crystal	system	functional	remark	first VDE of the corresponding monoanion [eV]
gaseous RuCl3Br	name: bromotrichlororuthenium	r2SCAN-D4//ωB97X-D3(BJ)	not checked against measurements	4.27